We ran ωB97X-D3(BJ) on vapor-phase SiHCl insertion into a bond of SiCl4 producing SiHCl2SiCl3 and found that its Si-Cl distance (broken bond, in the product) is 3.51 Å, its Si-Cl Mayer bond order (broken bond, in the product) is 0.03, its Si-Si distance (new bond in the product) is 2.31 Å, its Si-Si Mayer bond order (new bond in the product) is 0.90, its Si-Cl distance (new bond in the product) is 2.04 Å and its Si-Cl Mayer bond order (new bond in the product) is 1.19.
When an In atom (neighbours O at 2.08, 2.13, 2.18, 2.26 and 2.30 Å; H at 1.84 Å; nearest metal Ga at 3.09 Å; 1.84 Å from the defect) at an O vacancy holding one H (charge -1; as H on metal; the missing O was bonded to 1 In and 2 Ga; nearest metals Ga at 1.6 Å, Ga at 1.6 Å, In at 2.3 Å, In at 3.4 Å and Ga at 3.6 Å) in amorphous InGaO_x (In/Ga = 1/1) is calculated with LAK on r²SCAN geometries (remark: such values missed their lab check, which had only other elements; a learned potential made the glass; metals trap two of the electrons, and in HSE06 such forms are almost never as stable as charge +1), the quadrupole coupling C_Q of ¹¹⁵In is -112 MHz and the field-gradient asymmetry η is 0.39.